Simulation summary

r2SCAN run on cubic Ca2NH (dicalcium nitride hydride) (Fd-3m), (110)-oriented surface, 8.8 Å slab finished: ionization potential = 2.32 eV
PBEsol run on rhombohedral KAg3ZrSe3S (R3m) finished: hole mass (harmonic mean over directions) = 0.687 m_e, highest zone-centre vibration of the computed cell = 402.7 cm⁻¹, energy of mixing from KAg3ZrSe4 and KAg3ZrS4 in the P-43m structure = -7.216 meV/atom
HSE06 run on tetragonal Cs3TaO4 (I-42m), (100)-oriented surface, 6.1 Å slab finished: ionization potential = 4.72 eV
LDA run on monoclinic Ge8SSe7 (Cm), neutral antisite Ge on the Se sublattice (site 3 of 5), 32-atom simulation cell, with respect to the elemental phases finished: formation energy = 1.99 eV
PBEsol run on monoclinic Pt2Pd5 (C2/m) finished: density of states within about 0.2 eV of the Fermi level = 1.941 states/eV per atom, shear modulus (Hill average) = 61.11 GPa, Young's modulus (Hill average) = 168.3 GPa, Poisson's ratio (Hill average) = 0.377, longitudinal speed of sound in a polycrystal = 4.559 km/s, transverse speed of sound in a polycrystal = 2.023 km/s
LDA run on orthorhombic ScTeSe (Cmcm), P substituting for Te, x_P = 12.5% finished: density of states within about 0.4 eV of the Fermi level = 0.257 states/eV per atom
r2SCAN run on YZnSbO (P4/nmm), (100) surface, 8.1 Å film finished: ionization potential = 3.14 eV
rVV10 run on VSe2 (P-6m2) finished: density of states within about 0.4 eV of the Fermi level = 0.446 states/eV per atom, spin polarisation near the Fermi level = -36.98 %, largest spin moment on one atom = 0.934 μB
r²SCAN+rVV10 run on Fe3Ni (P2/m), Co substituting for Fe (8-fold site), 4.17% Co finished: density of states within about 0.4 eV of the Fermi level = 0.660 states/eV per atom, spin polarisation near the Fermi level = -58.70 %, net spin moment of the cell = 72.19 μB, largest spin moment on one atom = 2.915 μB
r²SCAN+rVV10 run on monoclinic BiTe2 (C2/m), nanosheet, 1 monolayer finished: formation energy = -0.03 eV per atom
HSE06+D3(BJ) run on triclinic TeBr4 (tellurium(IV) bromide) (P-1), neutral Li interstitial, supercell size: 30 atoms (remark: doubtful) finished: theoretical widest gap near the Fermi level = 1.227 eV
PBE0 run on monoclinic Hf3TiO8 (Pm), Nb substituting for Hf (site 3 of 3), on 1 of 12 sublattice sites (remark: doubtful) finished: theoretical widest gap near the Fermi level = 2.570 eV